Task: estimate the r2SCAN meta-GGA result for SrYPt₄Si₄ (space group No. 99).
Answer: optical dielectric constant (real part, 633 nm) -5.9 and absorptive part ε2 of the complex permittivity for 633 nm light 10

Task: estimate the r2SCAN meta-GGA result for Mg₂Pd₂Si₃ (space group No. 12).
Answer: elastic stiffness C46 -1.1 GPa